DFT results

scalar-relativistic LDA run on an isolated pair of neutral N and Cs atoms, lowest electronic state found, relative to the separate atoms (remark: not checked against measurements) finished: interatomic potential at 0.5 Å = 780.0 eV, interatomic potential at 0.6 Å = 445.9 eV, interatomic potential at 0.7 Å = 271.0 eV, interatomic potential at 0.8 Å = 170.9 eV, interatomic potential at 0.9 Å = 107.8 eV, interatomic potential at 1 Å = 66.28 eV
scalar-relativistic CCSD(T) run on an isolated pair of neutral He and Zr atoms, lowest electronic state found, relative to the separate atoms (remark: not checked against measurements) finished: interatomic potential at 1.3 Å = 5.897 eV, interatomic potential at 1.4 Å = 3.803 eV, interatomic potential at 1.5 Å = 2.463 eV, interatomic potential at 1.6 Å = 1.626 eV, interatomic potential at 1.8 Å = 0.810 eV, interatomic potential at 2 Å = 0.524 eV
scalar-relativistic LDA run on an isolated pair of neutral B and Sc atoms, lowest electronic state found, relative to the separate atoms (remark: not checked against measurements) finished: interatomic potential at 0.35 Å = 709.1 eV, interatomic potential at 0.4 Å = 507.7 eV, interatomic potential at 0.45 Å = 376.2 eV, interatomic potential at 0.5 Å = 286.3 eV, interatomic potential at 0.6 Å = 171.4 eV, interatomic potential at 0.7 Å = 100.6 eV
scalar-relativistic PBE0 run on neutral Ar atom interacting with a neutral Ba atom in vacuum, lowest electronic state found, relative to the separated-atom limit (remark: not checked against measurements) finished: interatomic potential at 3.25 Å = 0.190 eV, interatomic potential at 3.5 Å = 0.124 eV, interatomic potential at 3.75 Å = 0.079 eV, interatomic potential at 4 Å = 0.046 eV
scalar-relativistic MP2 run on neutral Ag atom interacting with a neutral Re atom in vacuum, lowest electronic state found, relative to the separated-atom limit (remark: not checked against measurements; lacks spin-orbit coupling, which matters here) finished: interatomic potential at 1.1 Å = 161.2 eV, interatomic potential at 1.2 Å = 102.6 eV, interatomic potential at 1.3 Å = 66.02 eV, interatomic potential at 1.4 Å = 43.08 eV, interatomic potential at 1.5 Å = 28.33 eV, interatomic potential at 1.6 Å = 18.66 eV
scalar-relativistic r2SCAN run on neutral Ne atom interacting with a neutral Sb atom in vacuum, lowest electronic state found, relative to the separated-atom limit (remark: not checked against measurements) finished: interatomic potential at 0.5 Å = 1000.5 eV, interatomic potential at 0.6 Å = 569.2 eV, interatomic potential at 0.7 Å = 347.2 eV, interatomic potential at 0.8 Å = 222.9 eV, interatomic potential at 0.9 Å = 143.5 eV, interatomic potential at 1 Å = 89.97 eV
scalar-relativistic LDA run on an isolated pair of neutral Zr and Os atoms, lowest electronic state found, relative to the separate atoms (remark: not checked against measurements) finished: interatomic potential at 0.35 Å = 10201.0 eV, interatomic potential at 0.4 Å = 7003.9 eV, interatomic potential at 0.45 Å = 4907.3 eV, interatomic potential at 0.5 Å = 3462.1 eV, interatomic potential at 0.6 Å = 1835.8 eV, interatomic potential at 0.7 Å = 1050.3 eV
scalar-relativistic LDA run on free pair of neutral phosphorus atoms, lowest electronic state found, relative to the separated-atom limit (remark: not checked against measurements) finished: interatomic potential at 0.4 Å = 1099.2 eV, interatomic potential at 0.45 Å = 805.4 eV, interatomic potential at 0.5 Å = 593.0 eV, interatomic potential at 0.6 Å = 339.1 eV, interatomic potential at 0.7 Å = 207.7 eV, interatomic potential at 0.8 Å = 134.1 eV
scalar-relativistic CCSD(T) run on neutral Rh atom interacting with a neutral Os atom in vacuum, lowest electronic state found, relative to the separated-atom limit (remark: not checked against measurements; less sure, as one determinant describes the pair poorly) finished: interatomic potential at 1 Å = 240.5 eV
scalar-relativistic LDA run on neutral As atom interacting with a neutral Te atom in vacuum, lowest electronic state found, relative to the separated-atom limit (remark: not checked against measurements) finished: interatomic potential at 0.8 Å = 505.0 eV, interatomic potential at 0.9 Å = 307.9 eV, interatomic potential at 1 Å = 192.0 eV, interatomic potential at 1.1 Å = 122.9 eV, interatomic potential at 1.2 Å = 80.03 eV, interatomic potential at 1.3 Å = 52.22 eV
scalar-relativistic Hartree-Fock run on neutral Co atom interacting with a neutral In atom in vacuum, lowest electronic state found, relative to the separated-atom limit (remark: not checked against measurements) finished: interatomic potential at 0.3 Å = 8360.7 eV, interatomic potential at 0.35 Å = 5634.5 eV, interatomic potential at 0.4 Å = 3924.5 eV, interatomic potential at 0.45 Å = 2833.7 eV, interatomic potential at 0.5 Å = 2060.9 eV, interatomic potential at 0.6 Å = 1086.9 eV
scalar-relativistic r2SCAN run on neutral B atom interacting with a neutral Re atom in vacuum, lowest electronic state found, relative to the separated-atom limit (remark: not checked against measurements) finished: interatomic potential at 0.5 Å = 582.2 eV, interatomic potential at 0.6 Å = 325.7 eV
scalar-relativistic LDA run on neutral Mn atom interacting with a neutral Br atom in vacuum, lowest electronic state found, relative to the separated-atom limit (remark: not checked against measurements) finished: interatomic potential at 0.6 Å = 800.4 eV, interatomic potential at 0.7 Å = 477.4 eV, interatomic potential at 0.8 Å = 288.5 eV, interatomic potential at 0.9 Å = 175.0 eV, interatomic potential at 1 Å = 107.0 eV, interatomic potential at 1.1 Å = 67.53 eV
scalar-relativistic r2SCAN run on neutral Al atom interacting with a neutral Sn atom in vacuum, lowest electronic state found, relative to the separated-atom limit (remark: not checked against measurements) finished: interatomic potential at 0.2 Å = 11475.9 eV, interatomic potential at 0.25 Å = 7068.0 eV, interatomic potential at 0.3 Å = 4697.2 eV, interatomic potential at 0.35 Å = 3274.4 eV, interatomic potential at 0.45 Å = 1665.5 eV, interatomic potential at 0.5 Å = 1227.6 eV
scalar-relativistic Hartree-Fock run on neutral N atom interacting with a neutral Mo atom in vacuum, lowest electronic state found, relative to the separated-atom limit (remark: not checked against measurements) finished: interatomic potential at 0.45 Å = 829.7 eV, interatomic potential at 0.5 Å = 617.5 eV, interatomic potential at 0.6 Å = 354.7 eV, interatomic potential at 0.7 Å = 203.9 eV, interatomic potential at 0.8 Å = 114.9 eV, interatomic potential at 0.9 Å = 63.88 eV
scalar-relativistic ωB97M-V run on neutral Ti atom interacting with a neutral Pb atom in vacuum, lowest electronic state found, relative to the separated-atom limit (remark: not checked against measurements; lacks spin-orbit coupling, which matters here) finished: interatomic potential at 1 Å = 191.7 eV, interatomic potential at 1.1 Å = 128.1 eV, interatomic potential at 1.2 Å = 86.50 eV, interatomic potential at 1.3 Å = 58.61 eV, interatomic potential at 1.4 Å = 39.79 eV, interatomic potential at 1.5 Å = 26.75 eV
scalar-relativistic CCSD(T) run on neutral Si atom interacting with a neutral Ag atom in vacuum, lowest electronic state found, relative to the separated-atom limit (remark: not checked against measurements) finished: interatomic potential at 2 Å = -1.035 eV, interatomic potential at 2.2 Å = -1.699 eV
scalar-relativistic ωB97M-V run on neutral Xe atom interacting with a neutral Pt atom in vacuum, lowest electronic state found, relative to the separated-atom limit (remark: not checked against measurements) finished: interatomic potential at 0.9 Å = 546.2 eV, interatomic potential at 1 Å = 345.8 eV, interatomic potential at 1.1 Å = 219.6 eV
scalar-relativistic r2SCAN run on free pair of neutral helium atoms, lowest electronic state found, relative to the separated-atom limit (remark: this method missed its lab check on noble gases' repulsion below 80 eV) finished: interatomic potential at 0.05 Å = 923.8 eV, interatomic potential at 0.07 Å = 603.4 eV, interatomic potential at 0.1 Å = 370.7 eV, interatomic potential at 0.125 Å = 267.4 eV, interatomic potential at 0.15 Å = 202.1 eV, interatomic potential at 0.2 Å = 127.4 eV
scalar-relativistic PBE0 run on neutral Br atom interacting with a neutral Hg atom in vacuum, lowest electronic state found, relative to the separated-atom limit (remark: not checked against measurements) finished: interatomic potential at 1.4 Å = 40.38 eV, interatomic potential at 1.5 Å = 26.09 eV, interatomic potential at 1.6 Å = 16.61 eV, interatomic potential at 1.8 Å = 6.118 eV, interatomic potential at 2 Å = 1.570 eV, interatomic potential at 2.2 Å = -0.266 eV
scalar-relativistic CCSD(T) run on neutral Br atom interacting with a neutral Ba atom in vacuum, lowest electronic state found, relative to the separated-atom limit (remark: not checked against measurements) finished: interatomic potential at 2 Å = 4.045 eV, interatomic potential at 2.2 Å = -0.345 eV, interatomic potential at 2.4 Å = -2.560 eV
scalar-relativistic LDA run on neutral S atom interacting with a neutral Zr atom in vacuum, lowest electronic state found, relative to the separated-atom limit (remark: not checked against measurements) finished: interatomic potential at 0.5 Å = 1204.4 eV, interatomic potential at 0.6 Å = 684.7 eV, interatomic potential at 0.7 Å = 423.2 eV, interatomic potential at 0.8 Å = 272.9 eV, interatomic potential at 0.9 Å = 176.4 eV, interatomic potential at 1 Å = 112.8 eV
scalar-relativistic r2SCAN run on neutral Ti atom interacting with a neutral Ta atom in vacuum, lowest electronic state found, relative to the separated-atom limit (remark: not checked against measurements; r2SCAN's free Ti atom has a configuration that isn't the lowest in CCSD(T); lacks spin-orbit coupling, which matters here) finished: interatomic potential at 1 Å = 126.9 eV, interatomic potential at 1.1 Å = 76.88 eV, interatomic potential at 1.2 Å = 45.83 eV, interatomic potential at 1.3 Å = 26.36 eV, interatomic potential at 1.4 Å = 14.26 eV, interatomic potential at 1.5 Å = 6.873 eV
scalar-relativistic PBE0 run on neutral Co atom interacting with a neutral Cs atom in vacuum, lowest electronic state found, relative to the separated-atom limit (remark: not checked against measurements) finished: interatomic potential at 2.2 Å = 0.327 eV, interatomic potential at 2.4 Å = -0.311 eV
scalar-relativistic CCSD(T) run on an isolated pair of neutral B and Ir atoms, lowest electronic state found, relative to the separate atoms (remark: not checked against measurements; lacks spin-orbit coupling, which matters here) finished: interatomic potential at 1.3 Å = 2.245 eV, interatomic potential at 1.4 Å = -1.431 eV, interatomic potential at 1.5 Å = -3.481 eV
scalar-relativistic PBE0 run on neutral I atom interacting with a neutral Hf atom in vacuum, lowest electronic state found, relative to the separated-atom limit (remark: not checked against measurements) finished: interatomic potential at 0.9 Å = 461.1 eV, interatomic potential at 1 Å = 297.1 eV
scalar-relativistic Hartree-Fock run on neutral Ga atom interacting with a neutral Pb atom in vacuum, lowest electronic state found, relative to the separated-atom limit (remark: not checked against measurements) finished: interatomic potential at 0.35 Å = 8820.5 eV, interatomic potential at 0.4 Å = 6079.7 eV, interatomic potential at 0.45 Å = 4305.4 eV, interatomic potential at 0.5 Å = 3080.5 eV, interatomic potential at 0.6 Å = 1626.8 eV, interatomic potential at 0.7 Å = 924.5 eV
scalar-relativistic r2SCAN run on neutral Hg atom interacting with a neutral Tl atom in vacuum, lowest electronic state found, relative to the separated-atom limit (remark: not checked against measurements) finished: interatomic potential at 1 Å = 407.8 eV, interatomic potential at 1.1 Å = 263.5 eV
scalar-relativistic r2SCAN run on neutral Mg atom interacting with a neutral Y atom in vacuum, lowest electronic state found, relative to the separated-atom limit (remark: not checked against measurements) finished: interatomic potential at 0.5 Å = 974.0 eV, interatomic potential at 0.6 Å = 550.5 eV, interatomic potential at 0.7 Å = 326.1 eV, interatomic potential at 0.8 Å = 207.2 eV, interatomic potential at 0.9 Å = 139.9 eV, interatomic potential at 1 Å = 97.74 eV
scalar-relativistic CCSD(T) run on neutral H atom interacting with a neutral Zn atom in vacuum, lowest electronic state found, relative to the separated-atom limit (remark: not checked against measurements) finished: interatomic potential at 0.25 Å = 407.0 eV, interatomic potential at 0.3 Å = 261.7 eV, interatomic potential at 0.35 Å = 174.8 eV, interatomic potential at 0.4 Å = 121.0 eV, interatomic potential at 0.45 Å = 86.48 eV, interatomic potential at 0.5 Å = 63.51 eV
scalar-relativistic CCSD(T) run on neutral Sb atom interacting with a neutral La atom in vacuum, lowest electronic state found, relative to the separated-atom limit (remark: not checked against measurements) finished: interatomic potential at 0.45 Å = 5120.5 eV, interatomic potential at 0.5 Å = 3752.1 eV, interatomic potential at 0.6 Å = 2062.9 eV, interatomic potential at 0.7 Å = 1237.3 eV, interatomic potential at 0.8 Å = 783.1 eV, interatomic potential at 1 Å = 324.8 eV
scalar-relativistic LDA run on neutral Cr atom interacting with a neutral Rb atom in vacuum, lowest electronic state found, relative to the separated-atom limit (remark: not checked against measurements) finished: interatomic potential at 0.6 Å = 845.2 eV, interatomic potential at 0.7 Å = 506.0 eV, interatomic potential at 0.8 Å = 307.4 eV, interatomic potential at 0.9 Å = 188.2 eV, interatomic potential at 1 Å = 119.5 eV, interatomic potential at 1.1 Å = 77.07 eV